Computed values

[PBEsol] TiMoSi (Ima2, orthorhombic): K0 = 201 GPa